Simulation summary

Sb2AsS2 (space group C2/m) (+2.25% biaxial strain in the (001) plane) was studied in HSE06+D3, where its theoretical E_gap equals 0.5 eV.

Mn6FeGaO2 (space group Fm-3m, #225) was studied in PBEsol, where its B0 equals 107 GPa.

Within PBEsol, Fe3Co4Ni3 (space group P3m1, #156) (remark: doubtful) is found to have a cell volume per atom of 10 Å³ per atom.

Within HSE06, LiPbTeF (space group P4/nmm, #129) is found to have a theoretical direct gap Eg,dir of 1.858 eV.

Within r2SCAN, Rb2AgAsF6 (space group Fm-3m, #225) is found to have a theoretical E_gap of 2.6 eV.

Within HSE06, NiAl3 (space group Pmmm, #47) (-0.8% isotropic strain within the (010) plane) is found to have a theoretical E_gap of 0.0 eV. In experiments on unstrained NiAl3 (Pnma), the band gap is 0 eV (metallic, no gap).

Pb2Si6C7Ge (space group R3m) was studied in r2SCAN, where its volumetric mass density equals 5.769 g/cc, its mean NN distance equals 1.970 Å, its unit cell dimension a equals 3.317 Å, its cell length c equals 67.05 Å and its average nearest-neighbor distance at the 4-coordinate Pb site equals 2.186 Å.

Within r2SCAN, Y2Pt3Pd3 (space group Pmmm, #47) (+3% isotropic strain within the (001) plane) is found to have a density of states within about 0.2 eV of the Fermi energy of 0.636 states/eV per atom, a strain energy per atom of 15.06 meV/atom and a direction-averaged in-plane stress σip (positive for tension) of 4.432 GPa.